First-principles data

Q: What does HSE06 give for NaBaSnTaO6 (P4_2/mmc)?
A: The ΔHf is -2.48 eV per atom.

Task: estimate the r2SCAN result for Ga27As26N (P1).
Answer: theoretical density 5.33 g/cm^3, energy relative to competing phases 28 meV/atom and cohesive energy per atom 3.32 eV per atom

Q: What does r2SCAN give for a neutral Ta monovacancy (V(Ta)) in TaRu7 (P-6m2)?
A: The vacancy-induced change in total magnetic moment is 0.00 Bohr magnetons.

Task: estimate the r²SCAN+rVV10 result for Cd(SH)Br (P63mc).
Answer: volume per atom 21.6 Å³ per atom